Ti$_2$AlC (R3m, no. 160), neutral aluminum-on-titanium antisite defect (site 1 of 2), 64-atom cell | HSE | density of states within about 0.4 eV of the Fermi energy 0.288 states/eV per atom
NiAgF$_2$(11-20) surface (R-3m, no. 166), 5.8 Å film | HISS | largest atomic spin magnetic moment 1.804 μB
La$_2$AsSb (P4/mmm, no. 123) | PBEsol+D3(BJ) | density of states within about 0.2 eV of the Fermi energy 0.112 states/eV per atom
Pt$_7$Cu (Fm-3m, no. 225), rhenium substitutional on copper, 1 in 4 | AM05 (remark: doubtful) | density of states within about 0.4 eV of the Fermi energy 1.177 states/eV per atom
Ta$_4$GaC$_3$ (P6$_3$/mmc, no. 194) | GGA-PBEsol | formation energy from the elements -0.7 eV per atom
ScPd$_6$Ga$_2$ (C2/m, no. 12) | GGA-PBEsol | volume per atom 15 Å³/atom
LiNbO3-type LiTaO$_3$, cadmium substitutional on lithium, 1 in 8 | GGA-PBEsol | substitution energy 4.0 eV
Y4CuIn (P21/m) | PET-OMat-S (machine-learned potential) | volume per atom 27 Å³/atom
In3Ga5As8 (Fmm2), neutral Ga-on-In antisite (site 2 of 2), 32-atom cell, from the pure elements | r2SCAN+D3(BJ)-ATM+SOC (remark: doubtful: it includes the strain energy of another functional's geometry) | energy of formation -0.1 eV
K2Na2HgAs2 (R-3m), (11-20) surface, 5.3 Å film | MS0 | ionisation energy 3.0 eV
Au2Al (Cmc21), (010) surface, 17.7 Å film | HISS (remark: doubtful: it includes the strain energy of another functional's geometry) | surface energy γ 1.3 J/m^2
Mg$_5$Pd$_4$Sn (P4/mmm, no. 123), aluminum substitutional on magnesium (site 3 of 3), 1 in 20 | r²SCAN | cell parameter a 3.126 Å | cell parameter along the c axis 17.68 Å | ⟨d$_{NN}$⟩ (dopant site, 4-fold coordination) 2.521 Å | atomic volume change ΔΩ/Ω$_0$ -0.102 %